formula & case & method & remark & C_Q(¹⁷O) [MHz] & quadrupolar asymmetry parameter η$_{Q}$ \\
\hline
InGaZnO$_{4}$ quenched into the amorphous state at 270 K ps⁻¹ & O atom (bonded to 1 Ga and 3 Zn at 1.97 to 2.03 Å), defect-free quenched configuration #3 & r2SCAN meta-GGA & such values missed their lab check; a learned potential made the glass & -3.01 & 0.47 \\